Computed values

trigonal In3Sc9N2 (P-3m1) was studied in r2SCAN meta-GGA, where its magnetization equals 0.11 T and its electron spin polarisation at ε_F equals 37 %.

monoclinic CH3NH3SnBr3 (Pm) was studied in r²SCAN+rVV10, where its effective mass of electrons in the layer plane equals 0.29 m0, its electron DOS effective mass equals 0.56 m0, its effective density of states in the conduction band at 300 K equals 1.1e+19 cm⁻³, its energy separation to the next conduction band equals 0.02 eV, its hole mass equals 0.12 m0 and its effective mass of holes within the layers equals 0.11 m0.